Calculated properties

SevenNet-0 (machine-learned potential) gives LaYTa$_2$O$_8$ (lanthanum yttrium tantalum oxide) (P2, no. 3) a volume of 13.4 Å³ per atom.

rVV10 gives C$_7$H$_6$IN$_3$O$_4$S$_2$ (P1, no. 1) a lowest optical phonon at the zone centre (negative if imaginary) of 48.11 cm⁻¹.

HSE06+BSE gives BiCs$_4$O$_5$P (Cm, no. 8) a binding energy of the lowest direct exciton of 0.800 eV, an energy of the lowest bright exciton of 1.901 eV and an onset of strong absorption (10 per μm) of 1.793 eV.

vdW-DF-cx predicts that TiPt2Al5 (I4/mmm) has a volume of 15.1 Å³ per atom.